rhombohedral Sc2Mo3O12 (R-3c), Tc-on-Mo substitution
functional: the study of a defect in HSE06 (with r²SCAN's lattice and size correction)
dopant donor level below the CBM (HSE06): 1.99 eV
HSE06 acceptor ionisation energy of the defect, measured from the top of the valence band: 4.12 eV
deepest defect level from the nearest band edge (HSE06): 1.99 eV